Calculated properties

When MgIr4Sn6 [I-42m] is calculated with r2SCAN meta-GGA, the formation energy is -0.31 eV/atom.